Computed values

Calculations on VTa2 (I4/mmm) with LDA yield a density of electronic states g(E) within roughly 0.2 eV on either side of the Fermi level of 1.460 states/eV per atom and an average Fermi velocity of 4.152 10⁵ m/s.